Computed values

| Formula | Space group | Theory | Result |
|---|---|---|---|
| Mg2HgS3 | Cmc2_1 | r²SCAN+rVV10 | density 4.08 g/cm³; energy above competing phases 53 meV/atom; cohesive energy 3.43 eV/atom |
| V8AlC4 | C2/m | r2SCAN | density 5.51 g/cm³; energy above competing phases 43 meV/atom; cohesive energy 6.03 eV/atom; states at Fermi level 0.67 per eV per atom |
| calcium bismuthide (Ca3Bi2) | P-3m1 | r²SCAN+rVV10 | density 5.11 g/cm³; energy above competing phases 27 meV/atom; cohesive energy 3.38 eV/atom |
| Y4CuTe3 | Cmmm | r2SCAN | density 5.91 g/cm³; energy above competing phases 50 meV/atom; cohesive energy 4.61 eV/atom; states at Fermi level 0.73 per eV per atom |
| Mn3FeAl4 | P4/mmm | r2SCAN | density 5.01 g/cm³; energy above competing phases 14 meV/atom; cohesive energy 3.89 eV/atom; states at Fermi level 0.48 per eV per atom |
| Ta2Co3Si | P63/mmc | r2SCAN | density 12.55 g/cm³; energy above competing phases 14 meV/atom; cohesive energy 6.19 eV/atom; states at Fermi level 0.91 per eV per atom |
| LaIrAs | I4_1md | r2SCAN | density 10.14 g/cm³; energy above competing phases 52 meV/atom; cohesive energy 5.80 eV/atom; states at Fermi level 0.52 per eV per atom |
| V2CuC | P6_3/mmc | r2SCAN | density 6.50 g/cm³; energy above competing phases 166 meV/atom; cohesive energy 5.48 eV/atom; states at Fermi level 0.81 per eV per atom |
| RhGa2Si2 | C2/m | r2SCAN | density 6.32 g/cm³; energy above competing phases 118 meV/atom; cohesive energy 4.33 eV/atom; states at Fermi level 0.21 per eV per atom |
| KSbB2O6 | Cc | r2SCAN | density 3.75 g/cm³; energy above competing phases -7 meV/atom; cohesive energy 5.50 eV/atom |
| Sr2MnZrO6 | Fm-3m | r²SCAN+U | density 5.58 g/cm³ |
| Cd3ZnSe4 | P-43m | r2SCAN | density 5.49 g/cm³; energy above competing phases 9 meV/atom; cohesive energy 2.63 eV/atom |
| Ca4Te3S | P4/mmm | r²SCAN+rVV10 | density 4.00 g/cm³; energy above competing phases 61 meV/atom; cohesive energy 4.44 eV/atom |
| Y4Sb3 | I-43d | r²SCAN+rVV10 | density 6.17 g/cm³; energy above competing phases 34 meV/atom; cohesive energy 4.89 eV/atom; states at Fermi level 0.62 per eV per atom |
| Y4CoGe8 | Pmm2 | r2SCAN | density 6.28 g/cm³; energy above competing phases 33 meV/atom; cohesive energy 4.67 eV/atom; states at Fermi level 0.37 per eV per atom |
| CdAlSbTe | R3m | r²SCAN+rVV10 | density 5.09 g/cm³; energy above competing phases 15 meV/atom; cohesive energy 2.94 eV/atom |